Q: What does r2SCAN give for MgZr4Al3C5Bi2 (space group P-6m2)?
A: The mass density is 6.40 g/cm3, the crystal binding energy relative to isolated atoms is 5.75 eV per atom and the DOS at the Fermi level is 0.218 per eV per atom.

Q: What does r2SCAN give for the (010) surface of Nb2Fe2CoSi (space group Cmcm)?
A: The electron work function is 4.15 eV.

Q: What does r2SCAN give for HZO (space group P21/c)?
A: The mass density is 8.27 g/cm3, the energy relative to competing phases is 15 meV/atom and the crystal binding energy relative to isolated atoms is 7.66 eV per atom.

Task: estimate the r2SCAN result for Ni2Ca3GeSi3O15 (space group C2/c).
Answer: mass density 4.12 g/cm3, energy relative to competing phases 65 meV/atom and crystal binding energy relative to isolated atoms 5.61 eV per atom

Q: What does r2SCAN give for the (110) surface of AuCs2Si (space group I-42m)?
A: The surface energy γ is 0.08 J m⁻².

Task: estimate the r2SCAN result for the (001) surface of MoVZn2RbO8 (space group P-1).
Answer: cation-site H2O adsorption energy -0.78 eV, cation-site NH3 adsorption energy -0.57 eV and H2O adsorption energy minus NH3 adsorption energy on a metal/metalloid cation -0.21 eV

Q: What does r2SCANh give for Sr2SnGe3(PO4)6 (space group P-1)?
A: The calculated band gap Eg is 5.80 eV.

Task: estimate the r2SCAN+U result for the (100) surface of CuLiO2 (space group P21/m).
Answer: surface energy γ 0.16 J m⁻²